First-principles data

| Crystal | Case | Theory | Remark | A(¹¹⁹Sn) principal value (smallest in magnitude) [MHz] | A(¹¹⁹Sn) principal value (middle in magnitude) [MHz] | Principal ¹¹⁹Sn hyperfine coupling constant of largest magnitude [MHz] |
|---|---|---|---|---|---|---|
| tetragonal rutile O2Sn | S at the O position, charge +1, spin 1/2, about C2v symmetry, nucleus: Sn with 6 O at 2.04 to 2.08 Å, 4.85 Å from the atom with the most spin, mean of 4 alike | HSE06 | this charge is never the stable one; the isotropic part lacks core polarization | 8.96 | 13.0 | 13.1 |